First-principles data

Q: What does hybrid DFT (HSE06) give for the (001) facet of Zn4Pt2La [P42/mnm] (10.5 Å thick film) (remark: doubtful: it includes the strain energy of another functional's geometry)?
A: The specific surface energy is 1.3 J/m².

Task: estimate the DFT (r2SCAN) result for the (110) surface of CaYAgAl [F-43m] (7.7 Å film).
Answer: specific surface energy 0.9 J/m²

Task: estimate the PET-OMat-S (machine-learned potential) result for the (100) facet of Ti2Te [C2/m] (14.1 Å thick film).
Answer: specific surface energy 0.6 J/m²

Task: estimate the PET-OMat-S (machine-learned potential) result for the (11-20) facet of AlCu4Ni2 [R3m] (3.8 Å thick film).
Answer: specific surface energy 1.7 J/m²